[PBEsol ΔSCF on HSE06 geometries] a-HfO2 on a-SiO2, O atom (bonded to 3 Hf at 2.02 to 2.40 Å; 3.8 Å from the defect's centre; 4.3 Å into the amorphous HfO2 from the interface) at a regular Hf atom (as a self-trapping site) (charge -1; spin moment 1 μB; 2.0 Å into the amorphous HfO2 from the interface) in a stack (remark: atoms' shifts narrowly missed their lab check; one small model of the interface; includes a wider rearrangement of the stack): O 1s binding energy shift due to initial-state effects, relative to the line averaged over the interior of the amorphous HfO2 before the defect is introduced = -0.50 eV, core-hole screening part of the oxygen 1s XPS peak shift from the mean position inside the defect-free amorphous HfO2 layer = -0.19 eV
[r2SCAN ΔSCF on r2SCAN+rVV10 geometries] pristine surface of amorphous InGaZnO4, surface O atom (bonded to Ga and In, and to O of the adsorbate; 2.3 Å below the adsorbate-free surface's top heavy atom) beside adsorbed atomic O, θ = 0.86 nm⁻² (remark: its lab check passed, but had no case like this; one small patch, and a learned potential made the glass; a bond of the surface opens): initial-state component of the O 1s binding energy shift with respect to the substrate line = 1.84 eV